Calculated properties

single Mn adatom on monolayer h-BN under 1.5% of biaxial tension by r2SCAN+rVV10 -> nearest-neighbour distance to B at the saddle point for the most facile hop 3.52 Å, Δz from the clean surface's topmost atom, at the saddle point of the hop with the lowest activation energy 3.46 Å, q_Bader at the saddle point of the easiest hop 0.05 e, unsigned Hirshfeld spin moment of the adatom in the transition state for the easiest hop 5.02 μ_B